{"compound": "intermetallic NaMg4Bi3", "space_group": "R-3m", "method": "r2SCAN", "r²SCAN bandgap excluding SOC [eV]": 0.47}